First-principles data

- the reaction cyclo[CCCHCHCH]* → CCHCHCHC* on Ru(10-11): RPBE//rev-vdW-DF2 (remark: no saddle, as the path falls straight to the products) peak energy of the proposed reaction pathway with respect to the adsorbed reactant 0.42 eV
- bare Cu(111), inhibitor layer of (diethylamino)trimethylsilane (bound by SiMe3(NEt2) → SiC7H18N* + ½ H2), 1.48 nm² cell: rev-vdW-DF2//r2SCAN+rVV10 (remark: r2SCAN+rVV10 missed its lab check on layers' densities and losses; the full layer is unfavourable at 200 °C and 100 Pa; this layer may not form) coverage at saturation, defined by site exhaustion or by further molecules gaining over 0.5 eV less than the first 1.3 molecules per nm²